Calculated properties

[RPBE//rev-vdW-DF2] the reaction CH3CH2OH* → CH3CHOH* + H* on Rh(111) precovered with 1.9 (EtCp) per nm², 1.57 nm² cell (remark: it binds differently on the clean surface; the clean surface's cell may differ in width): ΔΔE_TS (covered − clean, each vs. gas phase) = 0.05 eV
[RPBE//rev-vdW-DF2] reaction Ru(cod)(CO)3* + O* → Ru(CO)3* + cyclo[CH(O)CH2CH2CHCHCH2CH2CH]* on Ru(0001) precovered with 7.5 O per nm², 1.59 nm² cell, cod: 1,5-cyclooctadiene (remark: the barrier may be far too high, as the path may not begin at the reactant's lowest pose; the path's real top is probably higher; only an estimate, as no saddle converged; the clean surface's cell may differ in width; the clean surface's value is doubtful): ΔΔE_TS (covered − clean, each vs. gas phase) = 1.44 eV
[RPBE//rev-vdW-DF2] the reaction HCHO* → CH2* + O* on Mo(110) precovered with 1.1 PhMe per nm², 1.75 nm² cell (remark: the clean surface's cell may differ in width): ΔΔE_TS (covered − clean, each vs. gas phase) = 0.00 eV
[r²SCAN+rVV10//rev-vdW-DF2] splitting of surface-bound N₂H₄ into surface-bound NH₂NH and H on the iridium (211) surface already carrying 1.6 ethylcyclopentadienyl ligands per square nanometer, 1.82 nm² cell (remark: the same calculation in rev-vdW-DF2 missed its lab check on clean surfaces' barriers; the clean surface's cell may differ in width): ΔΔE_TS (covered − clean, each vs. gas phase) = 0.36 eV
[optB88-vdW//rev-vdW-DF2] reaction Si3H8* → SiH3SiH2* + SiH3* on Ru/Si-terminated CsCl-type RuSi(110) precovered with 6.2 CO per nm², 0.97 nm² cell (remark: the same calculation in rev-vdW-DF2 missed its lab check on clean surfaces' barriers; the barrier may be too high, as the path starts above the reactants' lowest state; the saddle has no imaginary mode on a rigid slab; the surface itself rearranges; the clean surface was searched harder than the layer): ΔΔE_TS (covered − clean, each vs. gas phase) = 2.33 eV